Calculations on an ultrathin sheet of cadmium diiodide (CdI2) with SCAN yield an ionization potential of 6.58 eV.